Computed values

We ran r²SCAN+U shifted to the HSE06 gap on O7 P1 V3 (space group R3m, rhombohedral) and found that its E_onset (direct absorption, α = 1/μm) is 2.98 eV, its calculated energy difference ΔE (absorption onset minus band gap) is 0.18 eV, its E_onset (direct absorption, α = 10/μm) is 3.20 eV, its direct absorption coefficient at 589 nm is 0.00 per μm and its ideal solar cell efficiency for a 0.5 μm thick absorber with direct absorption only is 4.5 %.
When gallium(I) tetrachloroaluminate (GaAlCl4) (space group Pnna, orthorhombic) is calculated with r²SCAN+rVV10 shifted to the HSE06 gap, the E_onset (direct absorption, α = 1/μm) is 5.41 eV, the calculated energy difference ΔE (absorption onset minus band gap) is 0.16 eV, the E_onset (direct absorption, α = 10/μm) is 5.42 eV, the direct absorption coefficient at 589 nm is 0.00 per μm and the ideal solar cell efficiency for a 0.5 μm thick absorber with direct absorption only is 0.0 %.
We ran r²SCAN+U shifted to the HSE06 gap on SrFe2O4 (space group P21/c) and found that its E_onset (direct absorption, α = 1/μm) is 4.53 eV, its calculated energy difference ΔE (absorption onset minus band gap) is 0.02 eV, its E_onset (direct absorption, α = 10/μm) is 4.65 eV, its direct absorption coefficient at 589 nm is 0.00 per μm and its ideal solar cell efficiency for a 0.5 μm thick absorber with direct absorption only is 0.0 %.
We ran r²SCAN shifted to the HSE06 gap on S6 Sc1 Y3 (space group R-3, rhombohedral) and found that its E_onset (direct absorption, α = 1/μm) is 3.62 eV, its calculated energy difference ΔE (absorption onset minus band gap) is 0.12 eV, its E_onset (direct absorption, α = 10/μm) is 3.80 eV, its direct absorption coefficient at 589 nm is 0.00 per μm and its ideal solar cell efficiency for a 0.5 μm thick absorber with direct absorption only is 0.8 %.
We ran r²SCAN shifted to the HSE06 gap on Cl6 Li1 Mg1 Y1 (space group P-31c, trigonal) and found that its E_onset (direct absorption, α = 1/μm) is 6.39 eV, its calculated energy difference ΔE (absorption onset minus band gap) is 0.20 eV, its E_onset (direct absorption, α = 10/μm) is 6.59 eV, its direct absorption coefficient at 589 nm is 0.00 per μm and its ideal solar cell efficiency for a 0.5 μm thick absorber with direct absorption only is 0.0 %.
When Cl1 I3 Sr2 (space group C2/m, monoclinic) is calculated with r²SCAN+rVV10 shifted to the HSE06 gap, the E_onset (direct absorption, α = 1/μm) is 4.86 eV, the calculated energy difference ΔE (absorption onset minus band gap) is 0.13 eV, the E_onset (direct absorption, α = 10/μm) is 5.52 eV, the direct absorption coefficient at 589 nm is 0.00 per μm and the ideal solar cell efficiency for a 0.5 μm thick absorber with direct absorption only is 0.0 %.
We ran r²SCAN+U shifted to the HSE06 gap on O12 Rb3 U4 (space group R-3m, rhombohedral) and found that its E_onset (direct absorption, α = 1/μm) is 4.47 eV, its calculated energy difference ΔE (absorption onset minus band gap) is 1.50 eV, its E_onset (direct absorption, α = 10/μm) is 4.56 eV, its direct absorption coefficient at 589 nm is 0.00 per μm and its ideal solar cell efficiency for a 0.5 μm thick absorber with direct absorption only is 0.2 %.
When botallackite (copper oxychloride) is calculated with r²SCAN+rVV10 shifted to the HSE06 gap, the E_onset (direct absorption, α = 1/μm) is 3.79 eV, the calculated energy difference ΔE (absorption onset minus band gap) is 0.24 eV, the E_onset (direct absorption, α = 10/μm) is 3.89 eV, the direct absorption coefficient at 589 nm is 0.00 per μm and the ideal solar cell efficiency for a 0.5 μm thick absorber with direct absorption only is 0.3 %.
When C34H20CaO8 (space group P-1, triclinic) is calculated with r²SCAN+rVV10 shifted to the HSE06 gap, the E_onset (direct absorption, α = 1/μm) is 3.46 eV, the calculated energy difference ΔE (absorption onset minus band gap) is 0.11 eV, the E_onset (direct absorption, α = 10/μm) is 3.46 eV, the direct absorption coefficient at 589 nm is 0.00 per μm and the ideal solar cell efficiency for a 0.5 μm thick absorber with direct absorption only is 0.7 %.
We ran r²SCAN shifted to the HSE06 gap on Al2 As2 Cs1 O7 Rb1 (space group Imm2, orthorhombic) and found that its E_onset (direct absorption, α = 1/μm) is 5.19 eV, its calculated energy difference ΔE (absorption onset minus band gap) is 0.27 eV, its E_onset (direct absorption, α = 10/μm) is 5.75 eV, its direct absorption coefficient at 589 nm is 0.00 per μm and its ideal solar cell efficiency for a 0.5 μm thick absorber with direct absorption only is 0.0 %.
We ran r²SCAN shifted to the HSE06 gap on NASICON-type NaSn2(PO4)3 (space group R-3, rhombohedral) and found that its E_onset (direct absorption, α = 1/μm) is 6.51 eV, its calculated energy difference ΔE (absorption onset minus band gap) is 0.75 eV, its E_onset (direct absorption, α = 10/μm) is 7.07 eV, its direct absorption coefficient at 589 nm is 0.00 per μm and its ideal solar cell efficiency for a 0.5 μm thick absorber with direct absorption only is 0.0 %.
When C11H17CdCl2N3 (space group P-1, triclinic) is calculated with r²SCAN+rVV10 shifted to the HSE06 gap, the E_onset (direct absorption, α = 1/μm) is 3.90 eV, the calculated energy difference ΔE (absorption onset minus band gap) is 0.34 eV, the E_onset (direct absorption, α = 10/μm) is 4.35 eV, the direct absorption coefficient at 589 nm is 0.00 per μm and the ideal solar cell efficiency for a 0.5 μm thick absorber with direct absorption only is 0.4 %.